Computed values

Si-terminated Mo3Si(110) with one Si atom in the surface plane replaced by Pt
functional: rev-vdW-DF2
height of Pt relative to the top atomic plane of the clean surface: 0.24 Å
distance of Pt from the ideal lattice position: 0.26 Å
Pt–Mo nearest-neighbour distance: 2.69 Å
partial charge on Pt from Bader analysis: -0.84 e
Δr_max (host atoms): 0.11 Å

amorphous HfO2 surface with an OH density of 6.7 nm⁻², reaction O-H* + Hf(NEtMe)4 → O-Hf(NEtMe)3* + HNEtMe (Hf(NEtMe)4 = tetrakis(ethylmethylamido)hafnium) at a full inhibitor layer of (dimethylamino)trimethylsilane (bound by SiMe3(NMe2) + H* → SiC3H9* + C2H7N; 2.5 per nm²), 1.19 nm² of surface per supercell
functional: ωB97M-V//r2SCAN+rVV10
remark: not checked against measurements; a surface atom is drawn up, over an unknown barrier; one patch of a glass that a learned potential made
reaction energy with the products still adsorbed, referenced to the separated reactants: -0.53 eV

near-interface trivalent silicon (two N back bonds, one O back bond), Si2N2O on Si(001), 3.5 Å into the amorphous Si2N2O from interface 1, total charge 0, reaction: Si-H + HF → Si-F + H2
functional: r2SCAN+rVV10 + transition-state theory with a kT/h prefactor
remark: one path at one site in one model; the products have a lower arrangement; not checked against measurements
base-10 logarithm of the reverse rate constant (s⁻¹) including zero-point energy at 125 °C: -9.7
base-10 logarithm of the reverse rate constant (s⁻¹) including zero-point energy at 400 °C: -0.2

amorphous InGaZnO4 (a-InGaZnO4), O atom (bonded to 1 In, 2 Ga and 1 Zn; 2.58 Å from the defect) at an O vacancy holding one H (charge +1; as H on metal; the missing O was bonded to 2 In and 1 Ga; nearest metals Ga at 1.8 Å, In at 2.2 Å, In at 3.0 Å, Ga at 3.7 Å and Ga at 3.7 Å)
functional: DFT (r2SCAN)
remark: such values missed their lab check; a learned potential made the glass; the sign means little, as η is near 1
NQCC C_Q for ¹⁷O: -3.79 MHz
asymmetry parameter η of the electric field gradient tensor: 0.93

CH2CHN* → CHCHN* + H* on Al/Ni-terminated NiAl(110)
functional: RPBE//rev-vdW-DF2
remark: not checked against measurements
reaction energy at infinite separation of the adsorbed species: 0.30 eV

Σ55 (756)[11-2] symmetric tilt grain boundary in bcc Nb
functional: DFT (r2SCAN)
remark: not checked against measurements
ideal work of separation referenced to relaxed pristine surfaces: 3.83 J/m²
perfect-crystal cleavage energy for the planes of the boundary: 5.07 J/m²

TiN(111), with a full layer of O in the places of the next N, and H on one O in three, etch step *Ti + *OH + HF(g) → *Ti-F + H2O(g) (HF turning OH into H2O), periodic surface cell, 0.93 nm² in area
functional: transition-state theory on RPBE//r2SCAN+rVV10
remark: not checked against measurements
log10 of the rate in s⁻¹ at which a free site reacts over the barrier with the gas at 1 Torr, 25 °C: -25.8
log10 of the rate in s⁻¹ at which a free site reacts over the barrier with the gas at 1 Torr, 250 °C: -13.5
log10 of the rate in s⁻¹ at which a free site reacts over the barrier with the gas at 1 Torr, 600 °C: -6.9
log10(k/s⁻¹) from the adsorbed state at 25 °C: -20.9
log10(k/s⁻¹) from the adsorbed state at 250 °C: -6.5
log10(k/s⁻¹) from the adsorbed state at 600 °C: 1.2

an O vacancy with added 2 F near the interface of amorphous HfO2 on amorphous InGa3Zn2O8, 2.5 Å into the amorphous InGa3Zn2O8 from interface 1
functional: hybrid DFT (HSE06)
remark: one site in one model; not checked against measurements
binding energy relative to 2 separated F interstitials 5.4 Å deep in amorphous InGa3Zn2O8 (positive for binding), with the Fermi level at the a-InGa3Zn2O8 CBM: 1.94 eV

gas-phase reaction Ti(tBu)(OMe)3 → TiH(OMe)3 + Me2C=CH2
functional: transition-state theory on ωB97M-V//PBE0-D3(BJ)
remark: not checked against measurements
log10 of the high-pressure-limit rate constant in s⁻¹ at 200 °C: -4.4
log10 of the high-pressure-limit rate constant in s⁻¹ at 300 °C: -1.3
log10 of the high-pressure-limit rate constant in s⁻¹ at 400 °C: 0.9

reaction Ti(CH3NCH2)(N(CH3)2)3* → Ti(N(CH3)2)3* + CH3NCH2* on Si-terminated TiSi(210) (axes b < c < a)
functional: harmonic transition-state theory on RPBE//rev-vdW-DF2
remark: the barrier may be too low, as DFT didn't follow the whole path
lg(k_fwd/s⁻¹) at 200 °C: 13.0
lg(k_fwd/s⁻¹) at 300 °C: 13.1
lg(k_fwd/s⁻¹) at 400 °C: 13.1
300 °C reverse rate constant per site at unit coverages, log10(k/s⁻¹): 2.5

aqueous cleavage of the Zn-O bond of Zn(OH)(H2O)2-OZn(OH)(H2O)2 (a cluster model of an oxide of In, Ga, Zn or Sn, such as IGZO or ITO) by HF with H3O⁺, reactants plus 3 explicit H2O, preformed etchant complex conc. 1 M, incoming group attaches to the metal first
functional: r2SCAN-D4/SMD//B3LYP-D4
remark: this method missed its lab check; the metal has fewer neighbors than in many solids, so may react far more easily than its film; the metal may hold too few waters; ωB97M-V's barriers on metals are below measured ones; forms with a further bridge, which can be much lower, were left out
Gibbs free energy barrier at 25 °C (largest rise from the reactants or any preceding minimum): 25.6 kJ/mol
common logarithm of the transition-state theory (TST) rate per bond per second with 1 molar pre-associated etchant at 25 °C: 8.3

the gas-phase reaction [In(OtBu)3]2 → 2 In(OtBu)3
functional: r2SCAN-D4//PBE0-D3(BJ)
remark: not checked against measurements
dissociation enthalpy ΔH at 298 K: 226.6 kJ/mol

Rh(cyclo[C(CHCH3)CHCHCHCH])(cod) adsorbed on Rh(111), cod: 1,5-cyclooctadiene
functional: rev-vdW-DF2
remark: some starts fell apart, so it may be short-lived
net Bader charge of the adsorbate: 0.01 e
change in work function due to adsorption of one adsorbate per 1.57 nm²: -1.28 eV
largest harmonic frequency of the adsorbed species: 3059 1/cm

reaction Me-amd* → CH3CNCH3* + CH3N* on Si-terminated IrSi(011) (axes b < a < c), Me-amd: N,N'-dimethylacetamidinate
functional: RPBE//rev-vdW-DF2
activation energy (Ea) relative to the adsorbed reactant state: 1.33 eV

unsupported (100) nanosheet comprising 8 cationic layers of t-ZrO2 (P42/nmc), indexing cell: 3.6 × 3.6 × 5.2 Å, adsorbate: O (as peroxide), coverage per face: 1 O per 37 Å² cell
functional: r2SCAN on r2SCAN+rVV10 geometries
remark: not checked against measurements
E_rel of the parent crystal (reference: bulk monoclinic P21/c): 79.8 meV per cation

gaseous SbFBr, name: bromofluoroantimony
functional: ωB97M-V without VV10//ωB97X-D3(BJ)
remark: not checked against measurements
orientationally averaged static electronic polarizability: 9.32 Å3